Task: estimate the PBEsol result for the (100) surface of Cd2Hg3Se2Te3 (Imm2) (6.8 Å film).
Answer: E_surf 0.24 J/m2

Q: What does r2SCAN give for the (11-20) surface of BeCdZnSe3 (P3m1) (5.9 Å film)?
A: The E_surf is 0.34 J/m2.

Q: What does LDA give for the (001) cubic ruthenium diselenide surface (11.9 Å thick film) (remark: doubtful: it includes the strain energy of another functional's geometry)?
A: The E_surf is 1.34 J/m2.

Task: estimate the PBE result for the (010) ordered Sc0.75In0.25N surface (C2/m) (6.4 Å thick film) (remark: doubtful: it includes the strain energy of another functional's geometry).
Answer: E_surf 2.16 J/m2

Task: estimate the PBE result for the (110) NbTaHf2C4 surface (P4/mmm) (6.8 Å thick film).
Answer: E_surf 1.51 J/m2

Q: What does PET-OMat-S (machine-learned potential) give for the (010) ordered Zr0.5Ti0.5O2 surface (Pc) (5.0 Å thick film)?
A: The E_surf is 0.66 J/m2.

In the lab, SiO2 (quartz, P3121) shows a mean surface energy of 0.78 J/m² (powder).
Task: estimate the PBE result for the (0001) surface of alpha-quartz SiO2 (P3221) (7.3 Å film) (remark: doubtful: it includes the strain energy of another functional's geometry).
Answer: E_surf 2.22 J/m2

Task: estimate the PET-MAD-S 1.6 (machine-learned potential) result for the (010) ordered Zr0.5Ti0.5Si surface (Pmn2_1) (13.5 Å thick film).
Answer: E_surf 2.64 J/m2

Q: What does PBEsol give for the (010) ordered W0.5Mo0.5 surface (Cmmm) (11.1 Å thick film)?
A: The E_surf is 3.36 J/m2.

Task: estimate the PBE result for the (001) surface of Tc (Fm-3m) (11.6 Å film).
Answer: E_surf 2.99 J/m2

Task: estimate the PBEsol result for the (110) surface of TiIn (P4/mmm) (10.5 Å film).
Answer: E_surf 1.39 J/m2

Task: estimate the AM05 result for the (110) surface of NaBi (P4/mmm) (14.4 Å film).
Answer: E_surf 0.35 J/m2

Q: What does PET-MAD-S 1.6 (machine-learned potential) give for the (100) In4CuAu surface (I422) (6.8 Å thick film)?
A: The E_surf is 0.56 J/m2.

Q: What does r2SCAN give for the (100) surface of Hf4ZrC5 (C2/m) (14.1 Å film) (remark: doubtful: it includes the strain energy of another functional's geometry)?
A: The E_surf is 4.26 J/m2.

Q: What does r2SCAN give for the (100) indium monoiodide surface (Cmcm) (4.7 Å thick film)?
A: The E_surf is 0.12 J/m2.

Q: What does PBEsol give for the (100) ordered PtGe0.5Si0.5 surface (Pmn2_1) (7.3 Å thick film) (remark: doubtful: it includes the strain energy of another functional's geometry)?
A: The E_surf is 1.49 J/m2.